DFT results

Crystal	Symmetry	System	Functional	Result
Pb₂MnSi₂O₇Cl	P4bm	-	HSE06	maximum local moment m_max 3.26 μ_B; μ0M 0.00 T; E(lowest non-FM order) − E(FM) -30 meV per magnetic atom
Y₃GeTaCl₅	P2₁/m	-	r2SCAN+rVV10	volume 23 Å^3/atom
CaFe15As32	C2/m	(20-1) surface	r2SCAN	surface formation energy 1.0 J/m^2
ZrB	Pnma	-	r2SCAN	magnetic moment per atom 0.0 Bohr magnetons per atom